Task: estimate the PBEsol result for ZnTe (P63mc).
Answer: unit cell dimension a 4.275 Å and cell parameter along the c axis 14.02 Å

Task: estimate the PBEsol result for Pb substituting for In in ZnCdIn4S8 (I-4m2) (1 in 8).
Answer: unit cell dimension a 7.617 Å, cell parameter along the c axis 10.80 Å, average distance from the dopant site to its 6 nearest neighbors 2.752 Å and per-atom volume change ΔV/V0 1.574 %

Q: What does r²SCAN give for fluorine incorporated on the oxygen sublattice (FO) (site 3 of 3) in ordered Ba0.5Sr0.5ZrO3 (Imm2) (x_F = 16.7%)?
A: The unit cell dimension a is 5.922 Å, the unit-cell edge length b is 8.464 Å, the cell parameter along the c axis is 5.897 Å, the average distance from the dopant site to its 2 nearest neighbors is 2.261 Å and the per-atom volume change ΔV/V0 is 2.438 %.

Q: What does PBEsol give for Mn3Fe4 (R-3m)?
A: The unit cell dimension a is 3.928 Å and the cell parameter along the c axis is 16.78 Å.